{"compound": "NaEuS2", "space_group": "R-3m", "method": "HSE06", "calculated band gap [eV]": 1.0}
{"compound": "AcBrF₂", "space_group": "Cmcm, no. 63", "method": "r²SCAN", "calculated band gap [eV]": 5.6}
{"compound": "CsBiHgBr₆", "space_group": "P312, no. 149", "method": "HSE06", "calculated band gap [eV]": 3.5}
{"compound": "Li₃Ce₂HfS₆", "space_group": "C2/m, no. 12", "method": "HSE06", "calculated band gap [eV]": 0.0}
{"compound": "SrPdGa", "space_group": "Pbcm, no. 57", "method": "r²SCAN", "calculated band gap [eV]": 0.0}
{"compound": "PaUS₄", "space_group": "I4₁/amd, no. 141", "method": "r²SCAN", "calculated band gap [eV]": 0.0}
{"compound": "CoTiNbO₆", "space_group": "P4₂nm, no. 102", "method": "HSE06", "calculated band gap [eV]": 2.6}
{"compound": "RbFe3(CO3)4", "space_group": "C2", "method": "HSE06", "calculated band gap [eV]": 0.9}
{"compound": "Na₃PmEr₂S₆", "space_group": "C2/m, no. 12", "method": "r²SCAN", "remark": "4f levels left out", "calculated band gap [eV]": 2.6}
{"compound": "C₁₀H₂₀N₄O₃", "space_group": "P1̄, no. 2", "method": "HSE06", "calculated band gap [eV]": 5.5}
{"compound": "Li₂MgIrO₄", "space_group": "P2/m, no. 10", "method": "HSE06", "calculated band gap [eV]": 1.1}
{"compound": "C10H15N5O2", "space_group": "P-1", "method": "HSE06", "calculated band gap [eV]": 4.0}
{"compound": "YMg₂Zn", "space_group": "F4̄3m, no. 216", "method": "r²SCAN", "calculated band gap [eV]": 0.0}
{"compound": "Nb2SeS3", "space_group": "R-3m", "method": "HSE06", "calculated band gap [eV]": 0.0}
{"compound": "Rb7NaZn2O6", "space_group": "P-1", "method": "r²SCAN", "calculated band gap [eV]": 2.1}
{"compound": "NaCuUS3", "space_group": "Cmcm", "method": "HSE06", "calculated band gap [eV]": 2.2}
{"compound": "LiAgSn₂Se₄", "space_group": "Fmm2, no. 42", "method": "r2SCAN+rVV10", "calculated band gap [eV]": 0.0}
{"compound": "Pa₉O₂N₁₄", "space_group": "P3̄, no. 147", "method": "r²SCAN", "calculated band gap [eV]": 0.0}
{"compound": "Cs₂CaPaS₄", "space_group": "P2/m, no. 10", "method": "HSE06", "calculated band gap [eV]": 1.8}
{"compound": "Y₅Au₂Te₂", "space_group": "Cmce, no. 64", "method": "r2SCAN+rVV10", "calculated band gap [eV]": 0.0}
{"compound": "RaCoO₂Cl", "space_group": "Cmcm, no. 63", "method": "HSE06", "calculated band gap [eV]": 3.7}
{"compound": "Ba₆MgZn", "space_group": "I4/mmm, no. 139", "method": "r²SCAN", "calculated band gap [eV]": 0.0}
{"compound": "SrMn₄O₈", "space_group": "C2/m, no. 12", "method": "GW (G0W0 from r2SCAN)", "calculated band gap [eV]": 2.5}
{"compound": "Rb₃LaTm₂S₆", "space_group": "C2/m, no. 12", "method": "HSE06", "remark": "4f levels left out", "calculated band gap [eV]": 3.3}
{"compound": "Ag₄InGa", "space_group": "C2/m, no. 12", "method": "r²SCAN", "calculated band gap [eV]": 0.0}
{"compound": "Cs₂PdBrCl₅", "space_group": "I4mm, no. 107", "method": "HSE06", "calculated band gap [eV]": 2.0}
{"compound": "Y₂CuGa₂", "space_group": "C2/m, no. 12", "method": "r²SCAN", "calculated band gap [eV]": 0.0}
{"compound": "TaNb₄Zn", "space_group": "P4/mmm, no. 123", "method": "r²SCAN", "calculated band gap [eV]": 0.0}
{"compound": "GdSbBr₆", "space_group": "C2, no. 5", "method": "HSE06", "calculated band gap [eV]": 3.7}
{"compound": "Cs2YCuBr6", "space_group": "Fm-3m", "method": "HSE06", "calculated band gap [eV]": 4.1}
{"compound": "Tb₇RuI₁₂", "space_group": "R3̄, no. 148", "method": "HSE06", "remark": "4f levels left out", "calculated band gap [eV]": 0.2}
{"compound": "NaLiTlCl₃", "space_group": "P2₁/m, no. 11", "method": "HSE06", "calculated band gap [eV]": 5.1}